Formula; Symmetry; Case; Method; Electron band mass [m_0]
cubic Sn3P4; P-43m; +1.6% biaxial strain in the (111) plane; vdW-DF3-opt2; 0.36